Simulation summary

| Compound | Space group | System | Theory | First-shell Ti bond distance (max.) [Å] | Relative volume change [%] |
|---|---|---|---|---|---|
| C54 TiSi2 | Fddd | P = 4 GPa | PBEsol | 2.724 | -2.469 |